Formula; Symmetry; Functional; Theoretical direct band gap [eV]
Zn2SnO4 (zinc orthostannate); Cmmm; PBE0; 3.337